[DFT (PBEsol)] Re18SeN5 (space group #1), two solute atoms near each other (remark: doubtful): pair association energy (negative favors association) = -0.566 eV
[MACE-MPA-0 (machine-learned potential)] Sn4Si3GeO16 (space group Imm2), neutral Sn vacancy (site 3 of 4), 24-atom cell, from the pure elements: defect formation enthalpy ΔH_f = 10.60 eV